Formula & System & Functional & Remark & Result \\
\hline
the aqueous cleavage of the Ge-Si bond of Ge(SiH3)(OH)2-SiH3 (a cluster model of SiGe) by water & 1 further explicit water, in pure water, direct path with no adduct & ωB97M-V/SMD//B3LYP-D4 & this method missed its lab check & ΔEel(separated reactants → reactant complex) -33.2 kJ mol⁻¹; electronic energy of the transition state relative to the separated reactants, Ge-O forms, Ge-Si breaks and H transfer 129.6 kJ mol⁻¹; E_elec(PC) rel. to isolated reactants -44.9 kJ mol⁻¹ \\
wet-etch step in which aqueous H2F3⁻ breaks the Si-N bond of the SiCN cluster model Si(CH3)2(NH2)-NHSiH3 & 3 further explicit waters, etchant at 1 mol/L, associative path & ωB97M-V/SMD//B3LYP-D4 & this method missed its lab check & ΔEel(separated reactants → reactant complex) -80.6 kJ mol⁻¹; electronic energy of TS1 (Si–F bond formation and H transfer) relative to the separated reactants -57.5 kJ mol⁻¹; electronic energy ΔE of the first intermediate (an adduct) with the separated reactants as zero -104.0 kJ mol⁻¹; relative electronic energy of TS2 (H transfer, separated reactants as zero) -68.7 kJ mol⁻¹; electronic energy change on forming the second intermediate (an adduct) from the isolated reactants -99.8 kJ mol⁻¹; electronic energy of the third transition state (formation of the Si–F bond) with respect to the isolated reactants -71.8 kJ mol⁻¹ \\
the aqueous oxidation of the Ge-Si bond of GeH(OH)2-SiH3 (a cluster model of SiGe) by H2SO5 & 3 further explicit waters, etchant at 1 mol/L, its parts already together, multistep oxidation & ωB97M-V/SMD//B3LYP-D4 & this method missed its lab check & ΔEel(separated reactants → reactant complex) -54.7 kJ mol⁻¹; electronic energy change from the isolated reactants to the first TS (silicon–oxygen bond formation and 2 hydrogen transfers) 21.5 kJ mol⁻¹; electronic energy of the first intermediate relative to the separated reactants (with the bond whole) 4.4 kJ/mol; E_elec(TS2, Ge–Si breaking and H transfer) − E_elec(separated reactants) 21.5 kJ mol⁻¹; electronic energy of the second intermediate relative to the separated reactants (with the bond broken and nothing in its place) -56.6 kJ/mol; electronic energy of the third transition state relative to the separated reactants (Ge-O forms, O-O breaks and 3 H transfers) -10.2 kJ/mol \\
Si-H bond oxidation by ClO⁻ in water, with the Si(OSiH3)2(SiH3)-H cluster representing silicon's native oxide & 3 further explicit waters, etchant at 1 mol/L, multistep oxidation & ωB97M-V/SMD//B3LYP-D4 & this method missed its lab check & ΔEel(separated reactants → reactant complex) -40.2 kJ mol⁻¹; ΔE_elec of the intermediate (adduct) vs. separated reactants -59.1 kJ mol⁻¹; electronic energy of the second transition state relative to the separated reactants (H-O forms, Si-H breaks and O-Cl breaks) -10.5 kJ/mol; E_elec(PC) rel. to isolated reactants -496.2 kJ mol⁻¹ \\